Within rev-vdW-DF2//r2SCAN+rVV10, HfCl4 adsorbed on a full inhibitor layer of acetic acid (bound by AcOH → C2H3O2* + ½ H2; 5.6 per nm²), less one molecule per cell, on bare TiN(100) surface (1.78 nm² cell) (remark: not checked against measurements) is found to have a molecular ΔE_ads (negative for binding) of -1.78 eV.

The reaction HfCp(NMe2)3 → C11H22HfN3* + H* (by C-H scission; HfCp(NMe2)3 = (cyclopentadienyl)tris(dimethylamido)hafnium) at a full inhibitor layer of butyltrihydroxysilane (bound by Si(nBu)(OH)3 → SiC4H11O3* + ½ H2; 5.1 per nm²) on bare Ru(0001) surface (1.57 nm² cell, gas at 10 Pa) was studied in transition-state theory on rev-vdW-DF2//r2SCAN+rVV10 (remark: not checked against measurements; from a constrained structure, not a true saddle; the final products' energy is unknown; with estimated vibrations), where its log10 of the site-normalised net rate (s⁻¹) at 150 °C, parallel reactions not considered equals -81.4, its log10 of the site-normalised net rate (s⁻¹) at 250 °C, parallel reactions not considered equals -67.2 and its log10 of the site-normalised net rate (s⁻¹) at 350 °C, parallel reactions not considered equals -57.5.

Within rev-vdW-DF2//r2SCAN+rVV10, the reaction O-H* + HfCp(NMe2)3 → O-Hf(C5H5)(NMe2)2* + HNMe2 (HfCp(NMe2)3 = (cyclopentadienyl)tris(dimethylamido)hafnium) on OH-terminated α-cristobalite SiO2(101) (single silanols, 4.9 OH/nm²) (1.63 nm² cell) (remark: r2SCAN+rVV10 missed its lab check on barriers; a lower path may exist) is found to have an energy barrier with respect to the adsorbed state of 0.08 eV and a TS energy relative to separated reactants of -0.93 eV.

The reaction Hf(NMe2)4 → Hf(NMe2)3* + NMe2* (Hf(NMe2)4 = tetrakis(dimethylamido)hafnium) on amorphous HfO2 with 6.7 × 10¹⁴ F atoms/cm² (1.19 nm² cell) was studied in HSE06-D3(BJ)//r2SCAN+rVV10 (remark: not checked against measurements; one patch of a glass that a learned potential made; the slab has a lower form), where its energy of the adsorbed products relative to the separated reactants equals -3.12 eV.

Tetrakis(dimethylamido)hafnium adsorbed on a full inhibitor layer of dichlorodimethylsilane (bound by SiMe2Cl2 → SiC2H6* + 2 Cl*; 2.0 per nm²), less one molecule per cell, on bare W(110) surface (1.48 nm² cell, gas at 10 Pa) was studied in transition-state theory on optB88-vdW//r2SCAN+rVV10 (remark: not checked against measurements; with estimated vibrations), where its log10 of the equilibrium site occupancy (fraction of sites) by the intact molecule at 250 °C, neglecting reactions equals -5.3.

Within rev-vdW-DF2//r2SCAN+rVV10, the reaction Hf(OiPr)4 → C12H27HfO4* + H* (by C-H scission; Hf(OiPr)4 = tetraisopropoxohafnium) at a full inhibitor layer of acetic acid (bound by AcOH → C2H3O2* + ½ H2; 6.7 per nm²) on bare Cu(111) surface (1.48 nm² cell) (remark: not checked against measurements; a product has no bond to the surface, and might desorb; the inhibitors move aside, over an unknown barrier) is found to have an energy of the adsorbed products relative to the separated reactants of 1.43 eV.

Within transition-state theory on HSE06-D3(BJ)//r2SCAN+rVV10, bis(cyclopentadienyl)dihydridomolybdenum adsorbed on a full inhibitor layer of acetic acid (bound by AcOH + NH2* → C2H3O2* + NH3; 4.3 per nm²) on non-crystalline Si3N4 with 4.3 surface NH2 and 4.3 surface NH per square nanometer (1.16 nm² cell, gas at 10 Pa) (remark: not checked against measurements; one patch of a glass that a learned potential made; the slab has a lower form; with estimated vibrations) is found to have a log10 of the equilibrium site occupancy (fraction of sites) by the intact molecule at 250 °C, neglecting reactions of -5.2.